- clean Mo(110), C atom (bonded to 2 H and C, and to 3 Mo of the surface) of intact adsorbed C2H4, θ = 0.89 nm⁻²: PBEsol ΔSCF on r2SCAN+rVV10 geometries (remark: at best metastable, as a reacted form is lower) carbon 1s electron binding energy below the Fermi level after calibration against a single experimental peak 284.47 eV
- excess hydrogen atom in a-WSi2, averaged over the simulated samples: r²SCAN (remark: not checked against measurements; a cell of the glass isn't fully settled; a learned potential made the glass) zero-point correction to the solution energy at the most stable site (from H2 gas) 0.05 eV
- SnNi2P (Pnma), structure optimized with r2SCAN, axes chosen so that a > c > b: HSE mean Fermi velocity vF 8.55 ×10⁵ m/s
- a-InGaZnO4 model prepared by cooling at 3 K/ps, O atom (bonded to 3 In and 1 Ga at 1.83 to 2.34 Å), defect-free quenched configuration #3: HSE06 on r2SCAN geometries (remark: such values missed their lab check; a learned potential made the glass) ¹⁷O C_Q -2.80 MHz
- IrBaGe3 (I4mm), geometry optimized at the r²SCAN level: GGA-PBEsol G/A (ballistic) across (001) 0.411 ×10¹⁵ S/m², G/A (ballistic) across (100) 0.315 ×10¹⁵ S/m², G/A (ballistic) across (110) 0.307 ×10¹⁵ S/m², G/A (ballistic) across (101) 0.347 ×10¹⁵ S/m², G/A (ballistic) across (111) 0.324 ×10¹⁵ S/m²
- sinoite (Si2N2O), O-site F paired with the Si vacancy, most stable geometry for each charge state: DD-r2SCAN (remark: not checked against measurements) relaxation volume for q = -1, EF at the VBM 4.8 Å3, relaxation volume for q = -1, EF at the CBM -5.3 Å3
- aqueous species Mo(NH3)(OH)(H2O)4²⁺, octahedral structure, 2S + 1 = 4: B3LYP-D4/C-PCM with no outer waters molybdenum–nitrogen bond distance for the ammine ligand 2.189 Å, length of the Mo–O(H) bond 1.999 Å, shortest Mo–O(aqua) bond length 2.159 Å, max. molybdenum–water bond length r(Mo–Ow) 2.226 Å
- the reaction Al(CH3)3F* → Al(CH3)3* + F* on Al/Ir-terminated IrAl(110): harmonic transition-state theory on RPBE//rev-vdW-DF2 log10 of the forward rate coefficient in s⁻¹ at 200 °C -3.2, log10 of the forward rate coefficient in s⁻¹ at 300 °C -0.3, log10 of the forward rate coefficient in s⁻¹ at 400 °C 1.8
- stack of h-BN on monolayer MoS2, int. 1: TASK (remark: the same calculation in HSE06 missed its lab check) valence band offset (VBM of monolayer MoS2 less that of h-BN) 0.23 eV, conduction band offset (CBM of h-BN less that of monolayer MoS2) 3.89 eV
- otherwise H-terminated Si(110), reaction SiH2Cl* → SiH* + HCl(g) (elimination from an adsorbed fragment; the group's Cl leaves with one of its own H atoms) at two bonded surface atoms (Ge-SiH2Cl and Ge-H), surface cell area 1.25 nm²: rev-vdW-DF2//r2SCAN+rVV10 (remark: not checked against measurements) energy change of reaction, final state = separated products 2.66 eV, reaction energy to the adsorbed products, before desorption 2.39 eV, E_des of the gaseous product 0.27 eV
- HfO2 (Pca21), vacancy of O next to a vacancy of O, charge -1, spin 1/2, on the O site with 4 Hf at a mean 2.18 Å and the O site with 4 Hf at a mean 2.18 Å, about C1 symmetry, nucleus: Hf with 6 O at 2.09 to 2.33 Å, 3.39 Å from the atom with the most spin: PBEsol on HSE06 geometries (remark: this charge is never the stable one; the electron may be partly the host's own) net spin within the atom's Voronoi cell 0.096 electrons
- alpha-Al2O3 (R-3c), O-site N paired with the O vacancy, charge +3, atom: N with 1 O at 1.56 Å and 2 Al at 1.80 Å, part of the defect: r2SCAN ΔSCF (remark: such values missed their lab check) ΔEB(N 1s) relative to N_O (q = -1) 5.23 eV, N 1s initial-state CLS vs. N_O (q = -1) 5.67 eV, final-state contribution to the N 1s core-level shift relative to N on the O site in charge state -1 -0.44 eV